Calculated properties

Compound & Symmetry & Method & Remark & Result & experiment \\
\hline
Al5 Ir4 Ta1 & P4/mmm & MS-B86bl & - & DOS within ~0.4 eV of E$_F$ 0.264 states/eV per atom & - \\
cadmium selenide & P4$_2$/mnm & AM05 & doubtful: the k-mesh, or the interpolation on it, may be too coarse & R(589 nm) 23.20 %; refractive index at 589 nm 2.803; optical extinction coefficient at a wavelength of 589 nm 0.369 & CdSe (wurtzite, P63mc): refractive index 2.57 (single crystal) \\